## baddeleyite-type hafnium(IV) oxide, Au incorporated on the Hf sublattice, charge 0, spin 1/2, about C1 symmetry, nucleus: Au with 4 O at 1.94 to 2.01 Å, part of the defect, 3.01 Å from the atom with the most spin
hybrid DFT (HSE06) results
remark: this charge is never the stable one
Voronoi spin population of the atom: 0.010 electrons
local p-channel spin population (PAW-sphere projection): -0.001 electrons
Nd↑ − Nd↓ in the atom's PAW sphere: 0.010 electrons